{"formula": "Hf₅Pb₂H₄", "sg": "No. 139", "xc": "r2SCAN", "D_calc [g cm⁻³]": 11.96, "cohesive energy per atom [eV/atom]": 4.56, "Fermi-level density of states [per eV per atom]": 0.326}